Simulation summary

Q: What does r²SCAN+rVV10 give for the antipolar Pbca phase of HfO2 with Sm substituted on 6.25% of the cation sites and 1.56% of the O sites vacant for charge compensation (fully relaxed, single Hf30Sm2O63 SQS) (remark: not checked against measurements; 4f levels left out)?
A: The calculated VBM–CBM gap (counting any defect levels) is 4.50 eV.

Q: What does HSE06 on r²SCAN+rVV10 geometries give for HfO2 (polar orthorhombic Pca2₁) doped with Mg on 3.12% of the cation sublattice and charge-balanced by vacancies on 1.56% of O sites (biaxially strained (-3%) (001) film, single Hf31MgO63 SQS, coherent polarization reversal, O-crossing path through Pbcm (cation planes traversed))?
A: The calculated VBM–CBM gap (at the transition state) is 5.55 eV.

Task: estimate the HSE06 on r²SCAN+rVV10 geometries result for polar orthorhombic (Pca21) Hf0.5Zr0.5O2 with Y on 6.25% of the cation sites and compensating vacancies on 1.56% of the O sites (stress-free, one quasi-random Hf15Zr15Y2O63 cell, uniform polarization reversal through the tetragonal structure).
Answer: calculated VBM–CBM gap (at the transition state) 5.31 eV

Task: estimate the HSE06 on r²SCAN+rVV10 geometries result for Hf0.5Zr0.5O2 (polar orthorhombic Pca2₁) doped with Y on 6.25% of the cation sublattice and charge-balanced by vacancies on 1.56% of O sites (+1% biaxial strain relative to the polar phase's (001) plane, lowest-energy orientation for this phase, one Hf15Zr15Y2O63 SQS cell) (remark: not checked against measurements).
Answer: calculated VBM–CBM gap (counting any defect levels) 4.92 eV